Calculated properties

CuGaS2 (space group P3m1) by SevenNet-l3i5 (machine-learned potential) → stiffness matrix element C44 20.58 GPa, ν_VRH 0.335, v_L (polycrystal) 4.925 km s⁻¹, transverse wave speed c_T in a polycrystalline solid 2.452 km s⁻¹, θ_D^el 305.5 K [experiment: CuGaS2 (I-42d): Debye temperature = 356 K (T to 0 K limit)]
CuWMoAl (space group F4̄3m) by GGA-PBE → stiffness matrix element C44 93.68 GPa, Drude plasma energy ħω_p averaged over directions 5.268 eV, directionally averaged resistivity–mean free path product 9.830 10⁻¹⁶ Ω m², ν_VRH 0.399
VN (space group P63mc), on the lattice of AlN by GGA-PBEsol → stiffness matrix element C44 41.01 GPa
InAlO₃ (space group R3c) by SevenNet-l3i5 (machine-learned potential) → stiffness matrix element C44 83.13 GPa, ν_VRH 0.268, v_L (polycrystal) 6.969 km s⁻¹, transverse wave speed c_T in a polycrystalline solid 3.925 km s⁻¹, θ_D^el 592.5 K